PBEsol ΔSCF on r²SCAN+rVV10 geometries predicts that a surface Ti atom (bonded to H and 8 Si; level with the adsorbate-free surface's top heavy atom) beside reacted GeH4 (split into GeH3 (on Si and Ti) and H (on Si and Ti)) on bare (001) surface of C54-TiSi2 (at a coverage of 0.64/nm²) (remark: its lab check passed, but had no case like this; the thin slab distorts; the surface is metastable, as it has a lower form; its calibration, in a metal, may not carry over; other products may be lower) has a binding energy of the Ti 2p3/2 photoemission line (zero at the Fermi level, calibrated using one measured line) of 453.85 eV. r²SCAN ΔSCF on r²SCAN+rVV10 geometries gives a surface Ti atom (bonded to 5 N, and to S of the adsorbate; 0.1 Å below the adsorbate-free surface's top heavy atom) beside intact adsorbed PhSH on clean TiN(100) (at a coverage of 0.86/nm²) (remark: its lab check passed, but had no case like this; its calibration, in a metal, may not carry over) a binding energy of the Ti 2p3/2 photoemission line (zero at the Fermi level, calibrated using one measured line) of 454.79 eV.